Calculated properties

| Formula | Space group | Theory | Theoretical VBM–CBM gap [eV] |
|---|---|---|---|
| Ba3CeSn2O9 | P-3m1 | HSE06 hybrid DFT | 3.99 |